First-principles data

* Ti3PtN (R-3c): r2SCAN states at the Fermi level 0.54 per eV per atom
* MnPd8Sn2 (Immm): r2SCAN nearest neighbours (Pd–Sn) 2.68 Å, nearest neighbours (Mn–Pd) 2.73 Å
* MnPt4Cu3 (I4/mmm): r2SCAN bulk modulus 204 GPa
* Ba2CeCu2S5 (C2/m): r2SCAN mean electron mass 19.00 m_e